Simulation summary

crystal & system & theory & remark & result \\
\hline
gaseous Si(CH2SiMe3)Cl3 & name: trichloro(trimethylsilylmethyl)silane & G0W0@ωB97X-D3(BJ)//ωB97X-D3(BJ) & - & negative of the energy of occupied level 7 relative to vacuum, counted from the highest, degenerate levels grouped 13.7 eV; negative of the energy of occupied level 8 relative to vacuum, counted from the highest, degenerate levels grouped 14.2 eV; negative of the energy of occupied level 9 relative to vacuum, counted from the highest, degenerate levels grouped 14.4 eV; negative of the energy of occupied level 10 relative to vacuum, counted from the highest, degenerate levels grouped 14.6 eV; negative of the energy of occupied level 11 relative to vacuum, counted from the highest, degenerate levels grouped 14.9 eV; negative of the energy of occupied level 12 relative to vacuum, counted from the highest, degenerate levels grouped 15.3 eV \\
gaseous HfCl3(SMe) & name: trichloro(methanethiolato)hafnium & G0W0@ωB97X-D3(BJ)//ωB97X-D3(BJ) & not checked against measurements & negative of the energy of occupied level 7 relative to vacuum, counted from the highest, degenerate levels grouped 13.5 eV; negative of the energy of occupied level 8 relative to vacuum, counted from the highest, degenerate levels grouped 13.8 eV; negative of the energy of occupied level 9 relative to vacuum, counted from the highest, degenerate levels grouped 15.9 eV; negative of the energy of occupied level 10 relative to vacuum, counted from the highest, degenerate levels grouped 20.7 eV; negative of the energy of occupied level 11 relative to vacuum, counted from the highest, degenerate levels grouped 24.8 eV; negative of the energy of occupied level 12 relative to vacuum, counted from the highest, degenerate levels grouped 24.8 eV \\
gaseous Ta(NtBu)(NMe2)2 & name: (tert-butylimido)bis(dimethylamido)tantalum & G0W0@ωB97X-D3(BJ)//ωB97X-D3(BJ) & not checked against measurements & negative of the energy of occupied level 7 relative to vacuum, counted from the highest, degenerate levels grouped 11.8 eV; negative of the energy of occupied level 8 relative to vacuum, counted from the highest, degenerate levels grouped 12.1 eV; negative of the energy of occupied level 9 relative to vacuum, counted from the highest, degenerate levels grouped 12.7 eV; negative of the energy of occupied level 10 relative to vacuum, counted from the highest, degenerate levels grouped 12.9 eV; negative of the energy of occupied level 11 relative to vacuum, counted from the highest, degenerate levels grouped 13.2 eV; negative of the energy of occupied level 12 relative to vacuum, counted from the highest, degenerate levels grouped 13.5 eV \\
gaseous CCl & name: chloromethylidyne radical & G0W0@ωB97X-D3(BJ)//ωB97X-D3(BJ) & not checked against measurements & negative of the energy of occupied level 7 relative to vacuum, counted from the highest, degenerate levels grouped 19.3 eV; negative of the energy of occupied level 8 relative to vacuum, counted from the highest, degenerate levels grouped 20.1 eV; negative of the energy of occupied level 9 relative to vacuum, counted from the highest, degenerate levels grouped 28.3 eV \\
gaseous MoMe3 & name: trimethylmolybdenum & G0W0@ωB97X-D3(BJ)//ωB97X-D3(BJ) & not checked against measurements & negative of the energy of occupied level 7 relative to vacuum, counted from the highest, degenerate levels grouped 13.5 eV; negative of the energy of occupied level 8 relative to vacuum, counted from the highest, degenerate levels grouped 13.8 eV; negative of the energy of occupied level 9 relative to vacuum, counted from the highest, degenerate levels grouped 21.4 eV \\
gaseous HfCl3(NC4H8) & name: trichloro(pyrrolidino)hafnium & G0W0@ωB97X-D3(BJ)//ωB97X-D3(BJ) & not checked against measurements & negative of the energy of occupied level 7 relative to vacuum, counted from the highest, degenerate levels grouped 12.5 eV; negative of the energy of occupied level 8 relative to vacuum, counted from the highest, degenerate levels grouped 12.8 eV; negative of the energy of occupied level 9 relative to vacuum, counted from the highest, degenerate levels grouped 12.9 eV; negative of the energy of occupied level 10 relative to vacuum, counted from the highest, degenerate levels grouped 13.5 eV; negative of the energy of occupied level 11 relative to vacuum, counted from the highest, degenerate levels grouped 13.9 eV; negative of the energy of occupied level 12 relative to vacuum, counted from the highest, degenerate levels grouped 14.6 eV \\
gaseous InBr2 & name: indium dibromide & G0W0@ωB97X-D3(BJ)//ωB97X-D3(BJ) & not checked against measurements & negative of the energy of occupied level 7 relative to vacuum, counted from the highest, degenerate levels grouped 13.7 eV; negative of the energy of occupied level 8 relative to vacuum, counted from the highest, degenerate levels grouped 14.3 eV; negative of the energy of occupied level 9 relative to vacuum, counted from the highest, degenerate levels grouped 23.6 eV; negative of the energy of occupied level 10 relative to vacuum, counted from the highest, degenerate levels grouped 24.0 eV; negative of the energy of occupied level 11 relative to vacuum, counted from the highest, degenerate levels grouped 25.6 eV; negative of the energy of occupied level 12 relative to vacuum, counted from the highest, degenerate levels grouped 25.8 eV \\
gaseous NbO(NH2) & name: amidooxoniobium & G0W0@ωB97X-D3(BJ)//ωB97X-D3(BJ) & not checked against measurements & negative of the energy of occupied level 7 relative to vacuum, counted from the highest, degenerate levels grouped 13.6 eV; negative of the energy of occupied level 8 relative to vacuum, counted from the highest, degenerate levels grouped 16.4 eV; negative of the energy of occupied level 9 relative to vacuum, counted from the highest, degenerate levels grouped 25.9 eV; negative of the energy of occupied level 10 relative to vacuum, counted from the highest, degenerate levels grouped 26.6 eV \\
gaseous GaMe(tBu) & name: (tert-butyl)(methyl)gallium & G0W0@ωB97X-D3(BJ)//ωB97X-D3(BJ) & not checked against measurements & negative of the energy of occupied level 7 relative to vacuum, counted from the highest, degenerate levels grouped 13.1 eV; negative of the energy of occupied level 8 relative to vacuum, counted from the highest, degenerate levels grouped 13.6 eV; negative of the energy of occupied level 9 relative to vacuum, counted from the highest, degenerate levels grouped 13.9 eV; negative of the energy of occupied level 10 relative to vacuum, counted from the highest, degenerate levels grouped 15.0 eV; negative of the energy of occupied level 11 relative to vacuum, counted from the highest, degenerate levels grouped 15.7 eV; negative of the energy of occupied level 12 relative to vacuum, counted from the highest, degenerate levels grouped 17.9 eV \\
gaseous Y(MeCp) & name: (methylcyclopentadienyl)yttrium & G0W0@ωB97X-D3(BJ)//ωB97X-D3(BJ) & not checked against measurements; a ground state's spin is unsure & negative of the energy of occupied level 7 relative to vacuum, counted from the highest, degenerate levels grouped 13.7 eV; negative of the energy of occupied level 8 relative to vacuum, counted from the highest, degenerate levels grouped 14.7 eV; negative of the energy of occupied level 9 relative to vacuum, counted from the highest, degenerate levels grouped 14.8 eV; negative of the energy of occupied level 10 relative to vacuum, counted from the highest, degenerate levels grouped 16.9 eV; negative of the energy of occupied level 11 relative to vacuum, counted from the highest, degenerate levels grouped 17.8 eV; negative of the energy of occupied level 12 relative to vacuum, counted from the highest, degenerate levels grouped 18.2 eV \\
gaseous Zn(EtCp) & name: (ethylcyclopentadienyl)zinc & G0W0@ωB97X-D3(BJ)//ωB97X-D3(BJ) & not checked against measurements & negative of the energy of occupied level 7 relative to vacuum, counted from the highest, degenerate levels grouped 13.4 eV; negative of the energy of occupied level 8 relative to vacuum, counted from the highest, degenerate levels grouped 13.6 eV; negative of the energy of occupied level 9 relative to vacuum, counted from the highest, degenerate levels grouped 13.9 eV; negative of the energy of occupied level 10 relative to vacuum, counted from the highest, degenerate levels grouped 14.5 eV; negative of the energy of occupied level 11 relative to vacuum, counted from the highest, degenerate levels grouped 15.4 eV; negative of the energy of occupied level 12 relative to vacuum, counted from the highest, degenerate levels grouped 16.2 eV \\
gaseous NiOI & name: iodooxonickel & G0W0@ωB97X-D3(BJ)//ωB97X-D3(BJ) & not checked against measurements & negative of the energy of occupied level 7 relative to vacuum, counted from the highest, degenerate levels grouped 12.5 eV; negative of the energy of occupied level 8 relative to vacuum, counted from the highest, degenerate levels grouped 12.7 eV; negative of the energy of occupied level 9 relative to vacuum, counted from the highest, degenerate levels grouped 12.9 eV; negative of the energy of occupied level 10 relative to vacuum, counted from the highest, degenerate levels grouped 13.0 eV; negative of the energy of occupied level 11 relative to vacuum, counted from the highest, degenerate levels grouped 13.3 eV; negative of the energy of occupied level 12 relative to vacuum, counted from the highest, degenerate levels grouped 13.5 eV \\
gaseous SiF(SH) & name: fluoro(sulfanyl)silicon & G0W0@ωB97X-D3(BJ)//ωB97X-D3(BJ) & - & negative of the energy of occupied level 7 relative to vacuum, counted from the highest, degenerate levels grouped 18.4 eV \\
gaseous Ru(allyl)I & name: (allyl)iodoruthenium & G0W0@ωB97X-D3(BJ)//ωB97X-D3(BJ) & not checked against measurements & negative of the energy of occupied level 7 relative to vacuum, counted from the highest, degenerate levels grouped 9.5 eV; negative of the energy of occupied level 8 relative to vacuum, counted from the highest, degenerate levels grouped 9.7 eV; negative of the energy of occupied level 9 relative to vacuum, counted from the highest, degenerate levels grouped 10.1 eV; negative of the energy of occupied level 10 relative to vacuum, counted from the highest, degenerate levels grouped 10.3 eV; negative of the energy of occupied level 11 relative to vacuum, counted from the highest, degenerate levels grouped 10.4 eV; negative of the energy of occupied level 12 relative to vacuum, counted from the highest, degenerate levels grouped 10.6 eV \\
gaseous GeCl(NMe2) & name: chloro(dimethylamido)germanium & G0W0@ωB97X-D3(BJ)//ωB97X-D3(BJ) & - & negative of the energy of occupied level 7 relative to vacuum, counted from the highest, degenerate levels grouped 15.0 eV; negative of the energy of occupied level 8 relative to vacuum, counted from the highest, degenerate levels grouped 15.6 eV; negative of the energy of occupied level 9 relative to vacuum, counted from the highest, degenerate levels grouped 16.0 eV; negative of the energy of occupied level 10 relative to vacuum, counted from the highest, degenerate levels grouped 17.3 eV \\
gaseous SiMe3(SMe) & name: (methanethiolato)trimethylsilane & G0W0@ωB97X-D3(BJ)//ωB97X-D3(BJ) & - & negative of the energy of occupied level 7 relative to vacuum, counted from the highest, degenerate levels grouped 14.4 eV; negative of the energy of occupied level 8 relative to vacuum, counted from the highest, degenerate levels grouped 14.6 eV; negative of the energy of occupied level 9 relative to vacuum, counted from the highest, degenerate levels grouped 15.0 eV; negative of the energy of occupied level 10 relative to vacuum, counted from the highest, degenerate levels grouped 15.8 eV \\
gaseous SnClBr2 & name: dibromochlorotin & G0W0@ωB97X-D3(BJ)//ωB97X-D3(BJ) & not checked against measurements & negative of the energy of occupied level 7 relative to vacuum, counted from the highest, degenerate levels grouped 12.3 eV; negative of the energy of occupied level 8 relative to vacuum, counted from the highest, degenerate levels grouped 12.6 eV; negative of the energy of occupied level 9 relative to vacuum, counted from the highest, degenerate levels grouped 12.9 eV; negative of the energy of occupied level 10 relative to vacuum, counted from the highest, degenerate levels grouped 13.0 eV; negative of the energy of occupied level 11 relative to vacuum, counted from the highest, degenerate levels grouped 13.2 eV; negative of the energy of occupied level 12 relative to vacuum, counted from the highest, degenerate levels grouped 13.5 eV \\
gaseous La(SiH3)Cl2 & name: dichloro(silyl)lanthanum & G0W0@ωB97X-D3(BJ)//ωB97X-D3(BJ) & not checked against measurements & negative of the energy of occupied level 7 relative to vacuum, counted from the highest, degenerate levels grouped 12.3 eV; negative of the energy of occupied level 8 relative to vacuum, counted from the highest, degenerate levels grouped 16.8 eV; negative of the energy of occupied level 9 relative to vacuum, counted from the highest, degenerate levels grouped 23.2 eV; negative of the energy of occupied level 10 relative to vacuum, counted from the highest, degenerate levels grouped 23.7 eV; negative of the energy of occupied level 11 relative to vacuum, counted from the highest, degenerate levels grouped 27.1 eV; negative of the energy of occupied level 12 relative to vacuum, counted from the highest, degenerate levels grouped 27.5 eV \\
gaseous RhBr(CO)2 & name: bromodicarbonylrhodium & G0W0@ωB97X-D3(BJ)//ωB97X-D3(BJ) & not checked against measurements & negative of the energy of occupied level 7 relative to vacuum, counted from the highest, degenerate levels grouped 12.1 eV; negative of the energy of occupied level 8 relative to vacuum, counted from the highest, degenerate levels grouped 16.8 eV; negative of the energy of occupied level 9 relative to vacuum, counted from the highest, degenerate levels grouped 16.9 eV; negative of the energy of occupied level 10 relative to vacuum, counted from the highest, degenerate levels grouped 17.0 eV; negative of the energy of occupied level 11 relative to vacuum, counted from the highest, degenerate levels grouped 17.4 eV; negative of the energy of occupied level 12 relative to vacuum, counted from the highest, degenerate levels grouped 20.0 eV \\
gaseous TaCl2Br3 & name: tribromodichlorotantalum & G0W0@ωB97X-D3(BJ)//ωB97X-D3(BJ) & not checked against measurements & negative of the energy of occupied level 7 relative to vacuum, counted from the highest, degenerate levels grouped 13.3 eV; negative of the energy of occupied level 8 relative to vacuum, counted from the highest, degenerate levels grouped 13.4 eV; negative of the energy of occupied level 9 relative to vacuum, counted from the highest, degenerate levels grouped 13.7 eV; negative of the energy of occupied level 10 relative to vacuum, counted from the highest, degenerate levels grouped 14.0 eV; negative of the energy of occupied level 11 relative to vacuum, counted from the highest, degenerate levels grouped 14.6 eV; negative of the energy of occupied level 12 relative to vacuum, counted from the highest, degenerate levels grouped 24.0 eV \\
gaseous Pt(acac)2 & name: bis(acetylacetonato)platinum & G0W0@ωB97X-D3(BJ)//ωB97X-D3(BJ) & not checked against measurements & negative of the energy of occupied level 7 relative to vacuum, counted from the highest, degenerate levels grouped 10.0 eV; negative of the energy of occupied level 8 relative to vacuum, counted from the highest, degenerate levels grouped 10.8 eV; negative of the energy of occupied level 9 relative to vacuum, counted from the highest, degenerate levels grouped 11.2 eV; negative of the energy of occupied level 10 relative to vacuum, counted from the highest, degenerate levels grouped 12.3 eV; negative of the energy of occupied level 11 relative to vacuum, counted from the highest, degenerate levels grouped 13.0 eV; negative of the energy of occupied level 12 relative to vacuum, counted from the highest, degenerate levels grouped 13.2 eV \\
gaseous CH2Ph & name: benzyl radical & G0W0@ωB97X-D3(BJ)//ωB97X-D3(BJ) & not checked against measurements & negative of the energy of occupied level 7 relative to vacuum, counted from the highest, degenerate levels grouped 12.6 eV; negative of the energy of occupied level 8 relative to vacuum, counted from the highest, degenerate levels grouped 12.9 eV; negative of the energy of occupied level 9 relative to vacuum, counted from the highest, degenerate levels grouped 13.9 eV; negative of the energy of occupied level 10 relative to vacuum, counted from the highest, degenerate levels grouped 14.3 eV; negative of the energy of occupied level 11 relative to vacuum, counted from the highest, degenerate levels grouped 14.6 eV; negative of the energy of occupied level 12 relative to vacuum, counted from the highest, degenerate levels grouped 15.8 eV \\
gaseous FeF2(CO) & name: carbonyldifluoroiron & G0W0@ωB97X-D3(BJ)//ωB97X-D3(BJ) & not checked against measurements & negative of the energy of occupied level 7 relative to vacuum, counted from the highest, degenerate levels grouped 13.7 eV; negative of the energy of occupied level 8 relative to vacuum, counted from the highest, degenerate levels grouped 14.0 eV; negative of the energy of occupied level 9 relative to vacuum, counted from the highest, degenerate levels grouped 14.1 eV; negative of the energy of occupied level 10 relative to vacuum, counted from the highest, degenerate levels grouped 15.1 eV; negative of the energy of occupied level 11 relative to vacuum, counted from the highest, degenerate levels grouped 15.4 eV; negative of the energy of occupied level 12 relative to vacuum, counted from the highest, degenerate levels grouped 16.4 eV \\
gaseous Ta(NtBu)(NH2) & name: amido(tert-butylimido)tantalum & G0W0@ωB97X-D3(BJ)//ωB97X-D3(BJ) & not checked against measurements & negative of the energy of occupied level 7 relative to vacuum, counted from the highest, degenerate levels grouped 13.8 eV; negative of the energy of occupied level 8 relative to vacuum, counted from the highest, degenerate levels grouped 13.9 eV; negative of the energy of occupied level 9 relative to vacuum, counted from the highest, degenerate levels grouped 15.1 eV; negative of the energy of occupied level 10 relative to vacuum, counted from the highest, degenerate levels grouped 15.3 eV; negative of the energy of occupied level 11 relative to vacuum, counted from the highest, degenerate levels grouped 16.8 eV; negative of the energy of occupied level 12 relative to vacuum, counted from the highest, degenerate levels grouped 17.5 eV \\